| Formula | Case | Theory | Remark | Isotropic ¹¹⁵In hyperfine coupling a [MHz] | Axial ¹¹⁵In hyperfine coupling b (A∥ = a + 2b) [MHz] |
|---|---|---|---|---|---|
| c-In₂O₃ | Mg(In)-V(In) associate, charge 0, spin 1, on the In site with 6 O at a mean 2.18 Å and the In site with 6 O at a mean 2.19 Å, about C1 symmetry, nucleus: In with 5 O at 2.09 to 2.16 Å, 3.71 Å from the atom with the most spin | hybrid DFT (HSE06) | the isotropic part lacks core polarization | -9.41 | 0.72 |